Simulation summary

Compound	Symmetry	Functional	Result
SrLa2SnN4	Cmcm	r2SCAN meta-GGA	number of electrons in occupied 5d states per La atom 1.5; DOS-weighted average of E − E_VBM over occupied La 5d states -2.07 eV; number of electrons in occupied 4f states per La atom 0.2; DOS-weighted average of E − E_VBM over occupied La 4f states -1.24 eV; number of electrons in occupied 5s states per Sn atom 1.0; DOS-weighted average of E − E_VBM over occupied Sn 5s states -8.34 eV
YPt2Zn3	P6/mmm, No. 191	r2SCAN meta-GGA	number of electrons in occupied 4d states per Y atom 2.3; band center ε_4d − EF of occupied Y states -2.60 eV; number of electrons in occupied 5d states per Pt atom 9.2; band center ε_5d − EF of occupied Pt states -3.43 eV; number of electrons in occupied 3d states per Zn atom 10; band center ε_3d − EF of occupied Zn states -7.54 eV
VFeIrZn	F-43m, No. 216	r2SCAN meta-GGA	number of electrons in occupied 3d states per Zn atom 9.9; band center ε_3d − EF of occupied Zn states -7.43 eV
Mg2NbPt3Bi3	Cc, No. 9	r2SCAN meta-GGA	number of electrons in occupied 4d states per Nb atom 4.1; band center ε_4d − EF of occupied Nb states -2.88 eV; number of electrons in occupied 5d states per Pt atom 9.1; band center ε_5d − EF of occupied Pt states -4.05 eV; number of electrons in occupied 6s states per Bi atom 1.8; band center ε_6s − EF of occupied Bi states -11.69 eV
Zr6PtO	P-1, No. 2	r2SCAN meta-GGA	number of electrons in occupied 4d states per Zr atom 3.0; band center ε_4d − EF of occupied Zr states -1.80 eV; number of electrons in occupied 5d states per Pt atom 8.8; band center ε_5d − EF of occupied Pt states -4.16 eV; number of electrons in occupied 2p states per O atom 4.8; band center ε_2p − EF of occupied O states -7.19 eV
Pt3CuAs8	R-3, No. 148	r2SCAN meta-GGA	number of electrons in occupied 5d states per Pt atom 8.7; band center ε_5d − EF of occupied Pt states -4.42 eV; number of electrons in occupied 3d states per Cu atom 9.5; band center ε_3d − EF of occupied Cu states -4.00 eV; number of electrons in occupied 4s states per As atom 1.7; band center ε_4s − EF of occupied As states -11.30 eV
NiPtSi2	P4mm, No. 99	r2SCAN meta-GGA	number of electrons in occupied 3d states per Ni atom 8.9; band center ε_3d − EF of occupied Ni states -2.96 eV; number of electrons in occupied 5d states per Pt atom 8.9; band center ε_5d − EF of occupied Pt states -5.37 eV; number of electrons in occupied 3p states per Si atom 2.8; band center ε_3p − EF of occupied Si states -5.53 eV
Bi3TeS2	P-3m1, No. 164	r2SCAN+rVV10	number of electrons in occupied 6s states per Bi atom 1.9; band center ε_6s − EF of occupied Bi states -11.09 eV; number of electrons in occupied 6p states per Bi atom 2.6; number of electrons in occupied 5s states per Te atom 1.9; band center ε_5s − EF of occupied Te states -11.51 eV; number of electrons in occupied 5p states per Te atom 4.3
Cs2SrP2O6	R-3m, No. 166	r2SCAN meta-GGA	number of electrons in occupied 5p states per Cs atom 5.9; DOS-weighted average of E − E_VBM over occupied Cs 5p states -6.83 eV; number of electrons in occupied 3p states per P atom 1.5; DOS-weighted average of E − E_VBM over occupied P 3p states -5.10 eV; number of electrons in occupied 2p states per O atom 5.1; DOS-weighted average of E − E_VBM over occupied O 2p states -2.69 eV
Li2AuSn	F-43m, No. 216	r2SCAN meta-GGA	number of electrons in occupied 5d states per Au atom 9.7; band center ε_5d − EF of occupied Au states -4.94 eV; number of electrons in occupied 5s states per Sn atom 1.5; band center ε_5s − EF of occupied Sn states -7.66 eV; number of electrons in occupied 5p states per Sn atom 3.6; band center ε_5p − EF of occupied Sn states -2.74 eV
NiCu6Zn5	Immm, No. 71	r2SCAN meta-GGA	number of electrons in occupied 3d states per Ni atom 9.1; band center ε_3d − EF of occupied Ni states -1.45 eV; number of electrons in occupied 3d states per Cu atom 9.8; band center ε_3d − EF of occupied Cu states -3.33 eV; number of electrons in occupied 3d states per Zn atom 10; band center ε_3d − EF of occupied Zn states -7.77 eV
LiCe2In3	P6_3/mmc, No. 194	r2SCAN meta-GGA	number of electrons in occupied 5d states per Ce atom 2.2; band center ε_5d − EF of occupied Ce states -1.52 eV; number of electrons in occupied 4f states per Ce atom 1.1; band center ε_4f − EF of occupied Ce states -0.41 eV; number of electrons in occupied 5s states per In atom 1.1; band center ε_5s − EF of occupied In states -5.43 eV
SrCu2Si	R-3m, No. 166	r2SCAN meta-GGA	number of electrons in occupied 3d states per Cu atom 9.8; band center ε_3d − EF of occupied Cu states -3.74 eV; number of electrons in occupied 3p states per Si atom 3.9; band center ε_3p − EF of occupied Si states -3.32 eV
Li3CrPu2S6	C2/m	r2SCAN meta-GGA	number of electrons in occupied 3d states per Cr atom 4.6; DOS-weighted average of E − E_VBM over occupied Cr 3d states -2.74 eV; number of electrons in occupied 6d states per Pu atom 2.1; number of electrons in occupied 5f states per Pu atom 5.3; DOS-weighted average of E − E_VBM over occupied Pu 5f states -0.71 eV; number of electrons in occupied 3p states per S atom 4.8
Ta4Nb5Rh2	C2/m, No. 12	r2SCAN meta-GGA	number of electrons in occupied 5d states per Ta atom 3.9; band center ε_5d − EF of occupied Ta states -2.19 eV; number of electrons in occupied 4d states per Nb atom 4.2; band center ε_4d − EF of occupied Nb states -2.09 eV; number of electrons in occupied 4d states per Rh atom 8.2; band center ε_4d − EF of occupied Rh states -3.39 eV
Na3PaI6Br2	C2/m	r2SCAN+rVV10	number of electrons in occupied 6d states per Pa atom 2.8; number of electrons in occupied 5f states per Pa atom 1.7; DOS-weighted average of E − E_VBM over occupied Pa 5f states -1.05 eV; number of electrons in occupied 5p states per I atom 5.2; DOS-weighted average of E − E_VBM over occupied I 5p states -1.48 eV; number of electrons in occupied 4p states per Br atom 5.8